Computed values

Crystal	Space group	Case	Functional	WF [eV]
orthorhombic O4TiV	Cmmm	(010) facet, 9.7-Å-thick slab	LDA	5.4